amorphous In-Ga-Zn-O (In:Ga:Zn = 1:3:6), Ga atom (bonded to 4 O; 3.22 Å from the defect) at interstitial H (charge +1; as a hydroxyl; nearest metals Zn at 2.3 Å, Zn at 2.4 Å, Zn at 2.5 Å, Ga at 2.8 Å and Zn at 2.8 Å); HSE06 on r²SCAN geometries (remark: such values missed their lab check; a learned potential made the glass); ⁷¹Ga NMR quadrupolar coupling parameter C_Q: 15.2 MHz
non-crystalline In-Ga oxide of metal composition In:Ga = 1:2, Ga atom (bonded to 4 O; 3.59 Å from the defect) at an O vacancy (charge 0; the missing O was bonded to 2 In and 1 Ga; nearest metals In at 1.8 Å, Ga at 1.8 Å, In at 2.5 Å, Ga at 3.6 Å and Ga at 3.6 Å); LAK on r²SCAN geometries (remark: such values missed their lab check; a learned potential made the glass); ⁷¹Ga NMR quadrupolar coupling parameter C_Q: 19.7 MHz
non-crystalline Ga-Zn oxide of metal composition Ga:Zn = 5:1, Ga atom (bonded to 4 O; 2.25 Å from the defect) at an O vacancy (charge +2; the missing O was bonded to 3 Ga; nearest metals Ga at 2.3 Å, Ga at 2.3 Å, Ga at 2.9 Å, Ga at 3.0 Å and Zn at 3.3 Å); HSE06 on r²SCAN geometries (remark: such values missed their lab check; a learned potential made the glass; includes a lasting rearrangement of the glass); ⁷¹Ga NMR quadrupolar coupling parameter C_Q: 36.6 MHz
amorphous In-Ga-Zn oxide (In:Ga:Zn = 2:3:1), Ga atom (neighbours O at 1.84, 1.86, 1.87 and 1.94 Å; H at 1.89 Å; nearest metal In at 3.02 Å; 1.89 Å from the defect) at interstitial H (charge -1; as H on metal; nearest metals Ga at 1.9 Å, Ga at 2.0 Å, In at 2.0 Å, Zn at 2.6 Å and In at 3.3 Å); r2SCAN (remark: such values missed their lab check; a learned potential made the glass; usually not the lowest form at this charge); ⁷¹Ga NMR quadrupolar coupling parameter C_Q: 10.7 MHz; asymmetry ηQ of the quadrupole coupling tensor: 0.57
non-crystalline In-Ga oxide of metal composition In:Ga = 2:1, Ga atom (bonded to 5 O; 3.78 Å from the defect) at interstitial H (charge -1; as H on metal; nearest metals In at 1.8 Å, In at 1.9 Å, In at 2.9 Å, In at 3.0 Å and Ga at 3.7 Å); LAK on r²SCAN geometries (remark: such values missed their lab check; a learned potential made the glass; usually not the lowest form at this charge); ⁷¹Ga NMR quadrupolar coupling parameter C_Q: -18.7 MHz
amorphous In-Ga-Zn-O (In:Ga:Zn = 2:1:1), Ga atom (bonded to 5 O; 3.04 Å from the defect) at an O vacancy holding two H (charge 0; as two H on metals; the missing O was bonded to 3 In; nearest metals In at 1.9 Å, In at 2.1 Å, In at 2.3 Å, In at 3.1 Å and Ga at 3.4 Å); r2SCAN (remark: such values missed their lab check; a learned potential made the glass); ⁷¹Ga NMR quadrupolar coupling parameter C_Q: 16.8 MHz; asymmetry ηQ of the quadrupole coupling tensor: 0.49
non-crystalline Ga-Zn oxide of metal composition Ga:Zn = 1:2, Ga atom (bonded to 4 O; 3.62 Å from the defect) at interstitial H (charge +1; as a hydroxyl; nearest metals Zn at 2.4 Å, Ga at 2.4 Å, Zn at 2.5 Å, Zn at 2.7 Å and Ga at 2.9 Å); r2SCAN (remark: such values missed their lab check; a learned potential made the glass; the sign means little, as η is near 1); ⁷¹Ga NMR quadrupolar coupling parameter C_Q: 12.2 MHz; asymmetry ηQ of the quadrupole coupling tensor: 0.97
non-crystalline In-Ga oxide of metal composition In:Ga = 1:5, Ga atom (bonded to 4 O; 3.53 Å from the defect) at an O vacancy holding one H (charge +1; as H on metal; the missing O was bonded to 3 Ga; nearest metals Ga at 1.5 Å, Ga at 1.9 Å, Ga at 3.4 Å, Ga at 3.6 Å and Ga at 3.6 Å); HSE06 on r²SCAN geometries (remark: such values missed their lab check; a learned potential made the glass; includes a lasting rearrangement of the glass); ⁷¹Ga NMR quadrupolar coupling parameter C_Q: -24.5 MHz